Crystal	Space group	Case	Functional	Remark	Formation energy relative to the most stable Mn site in the extreme Ni-rich limit, where a native defect has zero formation energy [eV]	Formation energy relative to the most stable Mn site in the extreme Si-rich limit, where a native defect has zero formation energy [eV]	Formation energy relative to the most stable Mn site, at the midpoint of the chemical potential range [eV]
orthorhombic Ni1 Si1	Pnma	point defect Mn_Si	DFT-PBEsol	not checked against measurements	0.00	3.99	1.92